| Crystal | System | Method | Result |
|---|---|---|---|
| protonolysis reaction Al(CH3)3(g) + CH3CH2OH(g) → Al(CH3CH2O)(CH3)2(g) + CH4(g) | - | ωB97X-D3(BJ) | new Al–O bond length in the first product 1.70 Å; Mayer bond order of the first product's new aluminum–oxygen bond 1.14; Hirshfeld partial charge on the Al atom of the first product 0.61 e; new H–C bond length in the second product 1.10 Å; Mayer bond order between the newly bonded H and C atoms in the second product 1.00 |
| product complex of the gas-phase protolysis Al(CH3CH(CH3)O)(CH3)2 + CH3C(O)OH → Al(CH3C(O)O)(CH3)2 + CH3CH(CH3)OH | total electron spin 0 | ωB97X-D3(BJ) | length of the Al–O bond that is cleaved in the reaction 1.90 Å; Mayer bond order for the aluminum–oxygen bond that undergoes cleavage in the reaction 0.60; length of the H–O bond that is cleaved in the reaction 2.42 Å; Mayer bond order for the hydrogen–oxygen bond that undergoes cleavage in the reaction 0.00; d(Al–O) for the bond formed by the reaction 1.83 Å; MBO(Al–O) for the bond formed during the reaction 0.75 |